Calculated properties

ordered Hf0.5Zr0.5B2 in P6/mmm, no. 191, (20-23)-oriented surface by DFT (r2SCAN) => E_surf 3.33 J m-2
K3Pb5ThF17 in Pm, no. 6, element: F by PET-MAD, harmonic, on a structure that the potential relaxed and DFT didn't => highest Γ-point phonon frequency without LO-TO splitting (machine-learning potential) 453 cm^-1, lowest vibrational wavenumber among modes that double the unit cell (machine-learned force field, negative when imaginary) 11 cm^-1, phonon ω_max (MLIP) 460 cm^-1, ⟨ωph⟩ (ML potential) 180 cm^-1, edge ratio ν_high/ν_low of the lowest-lying vibrational band gap predicted by an ML potential (1 for a gapless spectrum) 1.15, ZPE (MLIP) 33.5 meV per atom
AlCrP2O2N4 in Cm, no. 8 by DFT (r2SCAN) => modulus of rigidity (G) 170 GPa, Young modulus 413 GPa
NiBe2 in Fd-3m, no. 227 by DFT (PBEsol) => E_f -0.32 eV atom⁻¹
ScMgB4 in P6/mmm, no. 191, (0001)-oriented surface by DFT (r2SCAN) => E_surf 2.03 J m-2
HfTa7SbTeO25 in Amm2 by hybrid DFT (HSE06) => theoretical minimum direct band gap 1.93 eV, density ρ 7.27 g/cm³, ΔE vs. competing phases 31 meV per atom
Be7SiN6 in Pmm2, no. 25, temperature: 300 by Boltzmann equation in PET-MAD, on a structure that the potential relaxed and DFT didn't => Tr(κL)/3 at 300 K (BTE, ML interatomic potential) 36.09 W/(m·K), MLIP-BTE lattice thermal conductivity κL in the best-conducting direction at 300 K 51.77 W/(m·K), LTC in the most thermally resistive direction at 300 K from the phonon Boltzmann equation with MLIP force constants 24.44 W/(m·K), lattice thermal conductivity anisotropy ratio κ_max/κ_min at 300 K (BTE, machine-learned potential) 2.12, average isotopically pure lattice thermal conductivity at 300 K (BTE, machine-learning potential) 36.25 W/(m·K), average fractional linewidth Γ/ω at T = 300 K from the phonon BTE with an ML potential 0.83 %
Rb4Ga4Ge19 in P-43n, no. 218, temperature: 300, mass of: Rb, mass: 134.0 by Boltzmann equation in r2SCAN, with Rb's mass set to 134 => wave-like tunneling fraction of the lattice thermal conductivity at 300 K from the Boltzmann transport equation in r2SCAN with the mass of one element altered 8.26 %, Γ_4ph/Γ_total of heat-carrying phonons at 300 K (r2SCAN, BTE, mass of one element changed) 5.3 %, κ-weighted median phonon MFP at 300 K with mass substitution on one element (Boltzmann transport, r2SCAN meta-GGA) 72.4 nm, r2SCAN phonon thermal conductivity in the a direction at 300 K from Boltzmann transport theory with one element's mass artificially altered 3.03 W/(m·K), b-axis lattice thermal conductivity at 300 K (BTE, r2SCAN) with the atomic mass of one element changed 3.03 W/(m·K), c-axis lattice thermal conductivity at 300 K from the Boltzmann transport equation in r2SCAN with the atomic mass of one element altered 3.03 W/(m·K)
Ge31Si in P-42m, no. 111 by DFT (r2SCAN) => bulk elastic modulus 72 GPa
ordered ScGa0.5Al2.5 in I4/mmm, no. 139, spin-orbit: if heavy by DFT (r2SCAN) => electrical resistivity of a square nanowire 8 nm wide at 300 K (r2SCAN, with any SOC correction) 22.5 μΩ·cm
ThCu2P2 in P-3m1, no. 164, temperature: 300, grain: 50 by Boltzmann equation in PET-MAD, on a structure that the potential relaxed and DFT didn't => Tr(κL)/3 at 300 K (BTE, ML interatomic potential) 6.16 W/(m·K), MLIP-BTE lattice thermal conductivity κL in the best-conducting direction at 300 K 7.73 W/(m·K), LTC in the most thermally resistive direction at 300 K from the phonon Boltzmann equation with MLIP force constants 3.02 W/(m·K), lattice thermal conductivity anisotropy ratio κ_max/κ_min at 300 K (BTE, machine-learned potential) 2.56, average isotopically pure lattice thermal conductivity at 300 K (BTE, machine-learning potential) 6.21 W/(m·K), average fractional linewidth Γ/ω at T = 300 K from the phonon BTE with an ML potential 1.36 %
Pt2TiO6 in P21212, no. 18, (110)-oriented surface by r2SCAN+U => E_surf 1.30 J m-2
CaBiO3 in R3, wavelength: 430, thickness: 400, diameter: 20, bias: 0.8, gap: G0W0, bands: semilocal by AMSET (on r2SCAN's bands) => electron mobility (μe) in the PD 35.7 cm²/Vs, photodiode hole mobility μh 7.7 cm²/Vs
zirconium(IV) selenide (ZrSe2) in Fd-3m, no. 227 by r2SCAN+rVV10, without spin-orbit coupling, over all directions => electron band mass 0.28 mₑ
La2InGaO6 in P21/c, no. 14, wavelength: 193, thickness: 2000, diameter: 50, bias: 3, gap: HSE06, bands: semilocal by HSE06, with r2SCAN's spin-orbit correction => theoretical energy gap of the photodiode's absorbing layer 4.91 eV
BaCa2Zn4ON4 in R-3m, no. 166 by DFT (r2SCAN) => E_f -0.88 eV atom⁻¹
Ho2Fe3Si5 in P4/mnc, no. 128 by DFT (r2SCAN) => atomic volume 14.4 Å^3/atom
bismuth iodate sulfate (Bi(IO3)(SO4)) in P21/c, no. 14, window: 700 1400 by r2SCAN+rVV10 => position of the strongest Raman peak between 700 and 1400 cm⁻¹ 780 cm^-1, Raman scattering efficiency of the strongest peak in the 700–1400 cm⁻¹ range 597.3 10⁻⁹ per cm and steradian, combined scattering efficiency of all Raman peaks from 700 to 1400 cm⁻¹ (longitudinal optical phonons omitted) 1176.7 10⁻⁹ per cm and steradian, integrated intensity of the strongest Raman peak between 700 and 1400 cm⁻¹ relative to the whole spectrum 26 %, highest Γ-point phonon frequency without LO–TO splitting 1161 cm^-1
GaGeAs in P3m1, no. 156 by r2SCAN+rVV10 => E_f -0.27 eV atom⁻¹
K2Ti2O5 in C2/m by DFT (r2SCAN) => atomic volume 15.6 Å^3/atom
WOs in Pmma by r2SCAN, from the Fermi surface => average plasma frequency 6.36 eV
C49 HfSi2 in Cmcm, spin-orbit: if heavy by Ziman's formula (on r2SCAN's electron-phonon coupling, with PBEsol's spin-orbit correction) => d ln ρe-ph/dT at T = 300 K (r2SCAN, SOC-corrected where applicable) 0.402 % per K
W12O32N in Amm2, no. 38, wavelength: 555, thickness: 200 by DFT (r2SCAN) => minimum plasma frequency over polarization directions 0.63 eV, ratio of the two largest principal plasma energies (smaller/larger) 0.78, width of the transparency window above the lowest plasmon 0.40 eV, R(555 nm) 9 %, plasmonic quality factor −ε1/ε2 at 555 nm 0.00, color coordinate L* 38
ZnBe2Te3 in P63mc, no. 186 by DFT (r2SCAN) => modulus of rigidity (G) 35 GPa, Young modulus 86 GPa
bismuth pyrotitanate (Bi2Ti2O7) in P32, no. 145 by r2SCANh => magnetic moment per atom 0.00 Bohr magnetons per atom
Sm3Ni6Sb5 in P63/m by r2SCAN+rVV10 => density ρ 8.54 g/cm³, ΔE vs. competing phases 52 meV per atom, density of states at the Fermi level 0.56 per eV per atom
NaBiSe2 in C2/c, no. 15 by r2SCAN+rVV10 => modulus of rigidity (G) 20 GPa, Young modulus 48 GPa
chalcopyrite zinc silicon diarsenide by DFT (r2SCAN) => r2SCAN electronic dielectric constant 10.91 [measured: electronic permittivity = 10.308 (in the basal plane)]
MgCdZn2Te4 in Cm, no. 8 by r2SCAN+rVV10 => atomic volume 31.2 Å^3/atom
Tl4CaO3 in R-3m by DFT (r2SCAN) => E_f -1.31 eV atom⁻¹
CaGe3Te4 in R3m, no. 160, temperature: 600, bands: hse06, carriers: holes, doping: 19 by AMSET without the carriers' screening of phonons (r2SCAN's bands fitted to HSE06's, with spin-orbit coupling) => μp at 600 K from AMSET 35 cm²/Vs, AMSET-calculated p-type mobility at 600 K along the axis with the second-highest mobility 45 cm²/Vs, ratio of POP to total scattering rate for holes in the pristine crystal at T = 600 K 72 %, hole POP scattering rate at 600 K (undoped crystal) 87.2 per ps, AMSET-calculated mobility at 600 K for a hole concentration of 10¹⁹ cm⁻³ 33 cm²/Vs, AMSET electrical conductivity at 600 K for a hole concentration of 10¹⁹ cm⁻³ 53 S/cm
La2SnO in P4/nmm, no. 129, spin-orbit: if heavy by Eliashberg theory (on r2SCAN's linear response, with PBEsol's spin-orbit correction) => isotropic Migdal–Eliashberg critical temperature 0.0 K, anisotropic Eliashberg Tc with the r2SCAN functional (incl. SOC correction, if any) 0.3 K, electron-phonon coupling strength 0.34, logarithmic average phonon frequency ω_log in r2SCAN, including any spin-orbit correction 15.2 meV, γ (r2SCAN, with SOC correction if any) 3.46 mJ/(mol K²), λ⟨ω²⟩ (r2SCAN, with any SOC correction) 159 meV²